Compound & Space group & Method & Result \\
\hline
InZrSc$_2$ & P4/mmm, tetragonal & r2SCAN meta-GGA & elastic Debye temperature θ$_D$ 338.5 K \\
Nb$_2$BaNa$_2$O$_7$ & I4/mmm, tetragonal & MACE-MPA-0 (machine-learned potential) & lowest zone-centre optic mode frequency (negative when imaginary) -193.4 cm^-1 \\
PbPt$_2$Si$_2$ & P6$_3$/mmc, hexagonal & r2SCAN+SOC & calculated E$_g$ 0.00 eV \\
Ti$_3$Se$_4$ & P6$_3$/m, hexagonal & SCAN+rVV10 & electronic DOS in a window of about ±0.4 eV centered on the Fermi energy 0.537 states/eV per atom \\